Ni3Pt (space group I4/mmm) was studied in DFT (r2SCAN), where its Ni-projected spin moment magnitude from a calculation with spin-orbit coupling equals 0.86 Bohr magnetons, its Pt-projected spin moment magnitude from a calculation with spin-orbit coupling equals 0.40 Bohr magnetons and its total spin magnetic moment with spin-orbit coupling equals 2.75 μB per formula unit.